Calculated properties

Compound & Symmetry & System & Method & Cell volume per atom [Å³ per atom] \\
\hline
orthorhombic PtAlNbO6 & #60 & - & r²SCAN+rVV10 & 10 \\
monoclinic InTaS4 & #13 & - & r²SCAN+rVV10 & 22 \\
KNaBaSrIr6Ge6 & P4mm & - & r2SCAN & 21 \\
BaInNb2N5 & Pnma & - & r²SCAN+rVV10 & 16 \\
Ge3MoN3 & C2/c & - & r2SCAN & 14 \\
rhombohedral Sc2S3 & #166 & spin polarization neglected & r²SCAN+rVV10 & 21 \\
monoclinic Fe5Ta3O15 & #15 & - & r2SCAN & 12 \\
orthorhombic FeScSe3 & #72 & - & r²SCAN+rVV10 & 24 \\
orthorhombic Cs2CeF6 & #63 & - & r²SCAN+rVV10 & 19 \\
rhombohedral Ba2V3(PF6)F18 & #160 & - & HSE06 & 16 \\
Rb2SrBeH6 & C2/m & - & r2SCAN & 17 \\
tetragonal InAl2As3 & #122 & - & r²SCAN+rVV10 & 24 \\
Y2Pt2Te5 & P-1 & - & r²SCAN+rVV10 & 30 \\
GeW2O7 & P-1 & - & r²SCAN+U+rVV10 & 13 \\
monoclinic SrLa3SbSe4 & #12 & - & r2SCAN & 32 \\
triclinic InB & #2 & - & r2SCAN & 18 \\